Calculated properties

r2SCAN+rVV10 predicts that the (211) surface of MgCdHfS4 [Imma] has a γ_surf of 0.72 J/m^2.
HSE gives Na₇Pr₁₆CuGeRu₇O₄₈ [P1̄] (remark: 4f levels left out) a calculated energy gap of 1.97 eV.
r²SCAN predicts that YCuZr₂O₆ [R3̄m] has a calculated energy gap of 3.11 eV.
r²SCAN gives PdAu₉Ta₁₂N₁₀ [Pm] a formation energy of -0.85 eV/atom.
r²SCAN predicts that HfAl₂Ge [I4/mmm] has an electronic DOS g(EF) of 0.356 per eV per atom.
r²SCAN predicts that SrNiGa₃ [I4mm] has a mass density of 6.17 g/cc, a formation energy with respect to competing phases of 69 meV atom⁻¹, an E_coh of 3.45 eV/atom and an electronic DOS g(EF) of 0.48 per eV per atom.
r2SCAN+rVV10 gives PbHfGe₄O₁₂ [C2/m] a magnetic moment per atom of 0.00 μ_B/atom.
r2SCAN+rVV10 gives ordered CaSe₀.₅S₀.₅ [P3m1] a magnetic moment per atom of 0.00 μ_B/atom.
HSE predicts that CsK2VSe4 [Pnma] has a calculated energy gap of 2.12 eV.
r2SCANh predicts that Mn13Ge2I24 [P-3] (remark: the magnetic order is undecided) has a highest magnetic moment on any atom of 4.60 μB and a saturation magnetic polarisation Js of 0.42 T.
HSE gives GaSiAsSe [R3m] a calculated energy gap of 1.68 eV.
r2SCAN+rVV10 gives Cd₂Zn₂PSe₂Br [P1] a formation energy of -0.63 eV/atom.
r2SCAN+rVV10 predicts that CsHf₂Zr₂N₅ [R3̄m] has a compression modulus of 173 GPa.
HSE predicts that Ni₃O₄ [Cmmm] has a formation energy of -1.21 eV/atom.
r²SCAN predicts that a (110)-oriented surface of Ti₁₂O₂₃ [C2/m] has a γ_surf of 0.72 J/m^2.
r²SCAN gives Sr₂RhTaO₆ [P2₁/c] a formation energy of -2.76 eV/atom.
r2SCAN+rVV10 gives Cs₂ZnSnS₄ [Fddd] a mass density of 3.80 g/cc, a formation energy with respect to competing phases of 23 meV atom⁻¹ and an E_coh of 3.47 eV/atom.
r²SCAN gives BaSc₂Cu₉ [R3̄m] a calculated energy gap of 0.00 eV.
r²SCAN gives KLiBaCaH6 [F-43m] a mass density of 2.54 g/cc, a formation energy with respect to competing phases of 80 meV atom⁻¹ and an E_coh of 2.55 eV/atom.
r2SCAN+rVV10 predicts that K₃VSe₄ [Pnma] has a magnetic moment per atom of 0.00 μ_B/atom.
HSE predicts that Rb₃BiSe₃ [R3m] has a calculated energy gap of 2.25 eV.
r2SCAN+rVV10 predicts that HfRe₂N₆ [I4₁/amd] has a V/N of 26.7 Å3/atom.
HSE gives La₃P₂N [Pnma] a magnetic moment per atom of 0.00 μ_B/atom.
r²SCAN gives NbCoCuIn [F4̄3m] a highest magnetic moment on any atom of 1.18 μB, a saturation magnetic polarisation Js of 0.00 T, an absolute DOS spin polarization at EF of 0.00 % and a magnetic energy difference ΔE = E_other − EFM (lowest-energy other order) of -65 meV per magnetic atom.